{"formula": "AgTaS₃", "sg": "Cmcm", "case": "300 K", "xc": "r2SCAN", "median speed of the phonons responsible for heat conduction along the hardest heat-flow direction [km/s]": 1.2, "median lifetime of heat-carrying phonons along the direction of lowest thermal conductivity [ps]": 17}
{"formula": "Cs₂UO₄", "sg": "I4/mmm", "case": "300 K", "xc": "r2SCAN", "median phonon group velocity (heat-carrying modes, κ_max direction) [km/s]": 1.8, "median lifetime of phonons carrying heat along the best-conducting direction [ps]": 6.9}
{"formula": "RbNaTiO₃", "sg": "C2/c", "case": "300 K", "xc": "r2SCAN", "median speed of the phonons responsible for heat conduction along the hardest heat-flow direction [km/s]": 2.1, "median lifetime of heat-carrying phonons along the direction of lowest thermal conductivity [ps]": 7.7}
{"formula": "K₂Pd₃Se₄", "sg": "Fddd", "case": "300 K", "xc": "r²SCAN+rVV10", "median speed of the phonons responsible for heat conduction along the hardest heat-flow direction [km/s]": 1.1, "median lifetime of heat-carrying phonons along the direction of lowest thermal conductivity [ps]": 17}
{"formula": "TmPS", "sg": "Pnma", "case": "300 K", "xc": "r2SCAN", "median phonon group velocity (heat-carrying modes, κ_max direction) [km/s]": 1.8, "median lifetime of phonons carrying heat along the best-conducting direction [ps]": 12}
{"formula": "MgHg2S3", "sg": "Imm2", "case": "at 300 K", "xc": "r²SCAN+rVV10", "median speed of the phonons responsible for heat conduction along the hardest heat-flow direction [km/s]": 1.1, "median lifetime of heat-carrying phonons along the direction of lowest thermal conductivity [ps]": 6.1}
{"formula": "GeS", "sg": "P6₃mc", "case": "300 K", "xc": "r²SCAN+rVV10", "median speed of the phonons responsible for heat conduction along the hardest heat-flow direction [km/s]": 1.4, "median lifetime of heat-carrying phonons along the direction of lowest thermal conductivity [ps]": 3.2}
{"formula": "NiCo(TeO₃)₂", "sg": "C2", "case": "600 K", "xc": "r²SCAN+U", "median phonon group velocity (heat-carrying modes, κ_max direction) [km/s]": 1.8, "median lifetime of phonons carrying heat along the best-conducting direction [ps]": 3.4}